DFT results

| Crystal | Symmetry | System | Functional | Remark | Result | measured |
|---|---|---|---|---|---|---|
| NiAg | R-3m, rhombohedral | - | DFT-PBEsol | - | lattice constant a 2.690 Å; lattice constant c 12.96 Å; density 10.22 g/cm³; mean distance to the nearest neighbour 2.660 Å; shortest distance between two atoms 2.660 Å | - |
| CaSb2(100) surface | Cmcm, orthorhombic | 9.1 Å thin film | DFT-PBEsol | - | mean distance to the nearest neighbour 2.993 Å; distance between the film's outermost nuclei 6.934 Å; shortest distance between two atoms 2.863 Å | - |
| ZnSnAsP(010) surface | Cc, monoclinic | 4.1 Å thin film | r2SCAN+rVV10 | - | electron affinity 4.23 eV | - |
| CoRu | P4/mmm | (110) surface, 7.2 Å film | r2SCAN+rVV10 | - | density of states within about 0.2 eV of the Fermi level 1.214 states/eV per atom; spin polarisation near the Fermi level -4.59 % | - |
| CdZnSeTe | P1 | Cu substituting for Zn (next to 1 Se and 3 Te), 1 in 6 | PET-MAD-S 1.6 (machine-learned potential) | - | substitution energy 1.20 eV | - |
| HfSTe | P3m1, trigonal | - | optB88-vdW | - | density of states within about 0.4 eV of the Fermi level 0.134 states/eV per atom | - |
| Ti3Mo2WSe12 | P-62m, hexagonal | - | PBE+D3(BJ) | - | calculated band gap 0.00 eV | - |
| Ge5Si | Imm2, orthorhombic | - | DFT (LDA) | - | energy of formation 0.01 eV/atom | - |
| Ti3CrN4 | P4/mmm, tetragonal | neutral V(Cr) defect, 32-atom supercell | DFT-r2SCAN | - | mean outward shift of the defect site's first shell of neighbours 0.075 Å; largest shift of a host atom 0.099 Å | - |
| PtFe | - | (110) film, about 8 Å thick, with Ru for the outermost Fe | WC | - | density of states within about 0.2 eV of the Fermi level 1.468 states/eV per atom; spin polarisation near the Fermi level 17.24 %; largest spin moment on one atom 2.855 μB | - |
| CdAl2(100) surface | Immm, orthorhombic | 7.2 Å thin film | RPBE | - | surface energy 0.66 J/m2 | - |
| MnBi(11-20) surface | P6_3/mmc, hexagonal | 4.1 Å thin film | DFT (LDA) | - | spin polarisation near the Fermi level -26.56 %; largest spin moment on one atom 3.092 μB | - |
| corundum-type In2O3(0001) surface | - | 7.3 Å thin film | PBE+D3 | - | ionization energy 6.89 eV | In2O3 (Ia-3): ionisation energy 8.15 eV |
| InSbTe3 | R3m | sheet, 2 layers | PBEsol+D3(BJ) | - | calculated band gap 0.00 eV | - |
| Hg3ZnCdSeTe4 | Cm | - | DFT-PBEsol | - | volume 32.7 Å³/atom | - |
| B1 InSb | - | - | DFT-PBEsol | doubtful | density of states within about 0.4 eV of the Fermi level 0.575 states/eV per atom | - |
| Na2ClF(110) surface | P4/mmm, tetragonal | 13.3 Å thin film | DFT-PBE | - | electron affinity 1.71 eV | - |
| tr3-CaSi2(10-11) surface | - | 16.1 Å thin film | DFT (LDA) | - | work function 4.09 eV | - |
| pyrite-type CdS2 | Pa-3 | (001) surface, 15.7 Å film | DFT-PBEsol | - | surface energy 0.31 J/m2 | - |
| KF | Fm-3m | (001) surface, 16.3 Å film | DFT-PBE | - | electron affinity 0.80 eV | - |
| NiFe(10-11) surface | R-3m, rhombohedral | 6.4 Å thin film | EAM (force field) | - | surface energy 1.74 J/m2 | - |
| ordered Mg2Si0.5Ge0.5(101) surface | P4/mmm, tetragonal | 3.6 Å thin film | DFT-r2SCAN | - | ionization energy 3.62 eV | - |
| Mg2MnSe3 | C2/m | Sb substituting for Se (site 2 of 2), 1 in 18 | DFT-PBEsol | - | lattice constant a 6.631 Å; lattice constant b 11.51 Å; lattice constant c 3.850 Å; mean distance from the doped site to its 6 nearest neighbours 2.784 Å; change in volume per atom 0.938 % | - |
| brannerite-type CdV2O6 | C2/m | - | DFT-PBEsol | - | calculated band gap 2.19 eV | - |